Calculated properties

- Cs2RuCl5Br (I4mm, No. 107), uniaxial [100] strain of -0.75%: DFT-PBEsol mean density of states in a window of roughly ±0.2 eV centred on EF 0.729 states/eV per atom, spin polarisation of the electronic states near the Fermi level -99.99 %, largest local spin magnetic moment μ_spin 1.215 Bohr magnetons, ΔE vs. the undeformed cell 0.082 meV/atom, tension-positive uniaxial stress -0.136 GPa
- Al2Ga2Se3Te3 (P2/m): rev-vdW-DF2 mean density of states in a window of roughly ±0.2 eV centred on EF 0.269 states/eV per atom
- Mg4RhPd2Ag (R-3m, No. 166), +1.5% isotropic strain within the (11-20) plane: DFT (LDA) mean density of states in a window of roughly ±0.2 eV centred on EF 0.414 states/eV per atom
- TiPtSi2 (Pmmm), -2% uniaxial strain along [010]: BLYP mean density of states in a window of roughly ±0.2 eV centred on EF 0.550 states/eV per atom, average electron speed at the Fermi level 4.776 10⁵ m/s
- CaPb2 (R-3m, No. 166): DFT-HSE06 mean density of states in a window of roughly ±0.2 eV centred on EF 0.159 states/eV per atom, average electron speed at the Fermi level 5.347 10⁵ m/s
- Ni5Mn2Sb (I4/mmm): DFT (LDA) mean density of states in a window of roughly ±0.2 eV centred on EF 0.695 states/eV per atom, largest local spin magnetic moment μ_spin 2.897 Bohr magnetons
- Ru3Ni (Pmm2), +1.5% biaxial strain in the (001) plane: rev-vdW-DF2 mean density of states in a window of roughly ±0.2 eV centred on EF 1.047 states/eV per atom, average electron speed at the Fermi level 3.526 10⁵ m/s, ΔE vs. the undeformed cell 9.864 meV/atom, mean in-plane stress σ∥ (positive = tensile) 8.059 GPa
- Ni4Al (I4/m, No. 87): MS-PBEl mean density of states in a window of roughly ±0.2 eV centred on EF 1.429 states/eV per atom
- MgCuZn2Se4 (I-42m, No. 121), +2% axial strain along [100] at fixed cross-section: DFT-r2SCAN mean density of states in a window of roughly ±0.2 eV centred on EF 0.674 states/eV per atom, ΔE vs. the undeformed cell 2.100 meV/atom, tension-positive uniaxial stress 1.354 GPa
- Ba2LuWO6 (C2/m, No. 12), fixed Ca2LuWO6 cell: OFR2 mean density of states in a window of roughly ±0.2 eV centred on EF 0.237 states/eV per atom
- HfMoS2Te2 (P3m1, No. 156): MS-PBEl (remark: doubtful: the average over energy may be far from the value at the Fermi level itself, and can even change the other way) mean density of states in a window of roughly ±0.2 eV centred on EF 0.385 states/eV per atom
- LaPtIn4Ga2 (P4/mmm, No. 123), -3% isotropic strain within the (001) plane: DFT-r2SCAN mean density of states in a window of roughly ±0.2 eV centred on EF 0.235 states/eV per atom, ΔE vs. the undeformed cell 15.01 meV/atom, mean in-plane stress σ∥ (positive = tensile) -3.475 GPa
- Rh4Zn3Sb (I4/mmm, No. 139): r2SCAN+SOC mean density of states in a window of roughly ±0.2 eV centred on EF 0.198 states/eV per atom
- TaNbSi3C5 (P3m1, No. 156), uniaxial [1-100] strain of -1%: DFT-HSE06 mean density of states in a window of roughly ±0.2 eV centred on EF 0.218 states/eV per atom
- Y5CN4 (I4/m, No. 87): WC mean density of states in a window of roughly ±0.2 eV centred on EF 0.350 states/eV per atom
- CoNiAl2 (Amm2, No. 38): DFT-PBEsol mean density of states in a window of roughly ±0.2 eV centred on EF 0.452 states/eV per atom, average electron speed at the Fermi level 4.329 10⁵ m/s
- CaMn2Sn2 (I4/mmm, No. 139): DFT-PBEsol (remark: not the ground state) mean density of states in a window of roughly ±0.2 eV centred on EF 0.663 states/eV per atom, spin polarisation of the electronic states near the Fermi level -34.54 %, largest local spin magnetic moment μ_spin 2.513 Bohr magnetons
- TaNb6 (I4/mmm, No. 139), +2.4% isotropic strain within the (001) plane: r2SCAN+rVV10 mean density of states in a window of roughly ±0.2 eV centred on EF 1.493 states/eV per atom
- Al2Ga2N3As (P3m1), -3.6% uniaxial strain along [0001]: DFT-r2SCAN mean density of states in a window of roughly ±0.2 eV centred on EF 0.065 states/eV per atom, ΔE vs. the undeformed cell 12.91 meV/atom, tension-positive uniaxial stress -8.527 GPa
- manganese aluminum (Pm-3m, No. 221), uniaxial [111] strain of -1.5%: WC mean density of states in a window of roughly ±0.2 eV centred on EF 1.019 states/eV per atom, average electron speed at the Fermi level 2.680 10⁵ m/s, spin polarisation of the electronic states near the Fermi level -82.61 %, largest local spin magnetic moment μ_spin 1.806 Bohr magnetons, ΔE vs. the undeformed cell 2.392 meV/atom, tension-positive uniaxial stress -4.223 GPa [lab value: unstrained MnAl (τ, P4/mmm): ordered moment = 1.94 μB (for Mn)]
- Pd2CuSn4 (R-3m, No. 166), +1% isotropic strain within the (11-20) plane: WC mean density of states in a window of roughly ±0.2 eV centred on EF 0.383 states/eV per atom, ΔE vs. the undeformed cell 1.498 meV/atom, mean in-plane stress σ∥ (positive = tensile) 1.002 GPa
- YHg2Al2 (I4/mmm, No. 139), fixed YAu2Al2 cell: DFT-PBEsol mean density of states in a window of roughly ±0.2 eV centred on EF 0.252 states/eV per atom
- Ta2WMoN4 (P3m1, No. 156), at 8 GPa: r2SCAN-L mean density of states in a window of roughly ±0.2 eV centred on EF 0.303 states/eV per atom
- Nb3PbC (Cmcm, No. 63), fixed Nb3SnC cell: DFT-PBEsol mean density of states in a window of roughly ±0.2 eV centred on EF 0.636 states/eV per atom
- Co2Pt5Ni3 (C2/m), +1.6% biaxial strain in the (001) plane: optB88-vdW mean density of states in a window of roughly ±0.2 eV centred on EF 1.283 states/eV per atom, spin polarisation of the electronic states near the Fermi level -57.94 %, largest local spin magnetic moment μ_spin 1.855 Bohr magnetons
- Sc4PSeS2 (P2/m), +2% biaxial strain in the (100) plane: DFT-r2SCAN mean density of states in a window of roughly ±0.2 eV centred on EF 0.448 states/eV per atom, ΔE vs. the undeformed cell 7.391 meV/atom, mean in-plane stress σ∥ (positive = tensile) 3.229 GPa
- Ir2Co2PtAl5 (C2/m, No. 12): v2-sregTM mean density of states in a window of roughly ±0.2 eV centred on EF 0.325 states/eV per atom
- Cu3Se2 (R32), at 8 GPa: r2SCAN+SOC mean density of states in a window of roughly ±0.2 eV centred on EF 0.778 states/eV per atom
- dimolybdenum nitride (P42/mnm, No. 136), fixed V2N cell: WC mean density of states in a window of roughly ±0.2 eV centred on EF 0.591 states/eV per atom
- EuSrTi2O6 (I-42m, No. 121), at 6 GPa: PBEsol+SOC mean density of states in a window of roughly ±0.2 eV centred on EF 0.838 states/eV per atom, largest local spin magnetic moment μ_spin 6.375 Bohr magnetons, largest orbital moment magnitude on any atom 0.558 Bohr magnetons
- Sc2Pb3Ge (Pm, No. 6): HISS mean density of states in a window of roughly ±0.2 eV centred on EF 0.415 states/eV per atom
- MoGe (Pnma, No. 62): DFT-r2SCAN mean density of states in a window of roughly ±0.2 eV centred on EF 0.296 states/eV per atom